DFT results

Q: What does optB88-vdW give for a neutral Mo-on-S antisite (site 3 of 3) in ordered MoS1.5Se0.5 in #156 (24-atom supercell, referenced to the pure elements) (remark: doubtful: it includes the strain energy of another functional's geometry)?
A: The energy of formation is 5.1 eV.

Q: What does r2SCAN give for a neutral As vacancy (site 2 of 5) in InGa4As5 in Cm (30-atom cell, from the pure elements) (remark: doubtful: it includes the strain energy of another functional's geometry)?
A: The energy of formation is 3.8 eV.